Computed values

r2SCAN+rVV10 gives pyridine adsorbed on hydroxylated monoclinic HfO2(-111), with 2.3 terminal OH and 2.3 bridging OH per nm² (coverage 0.76 per nm², intact) a shortest bond from adsorbate N to surface Hf of 2.41 Å and a largest change in C-N bond length on adsorption of 0.012 Å.